Simulation summary

1. ZrP2S6 (P4_2/m, tetragonal): HSE06 calculated least direct gap 2.82 eV
2. MgPtIn (F-43m): r2SCAN net moment 0.00 μB per atom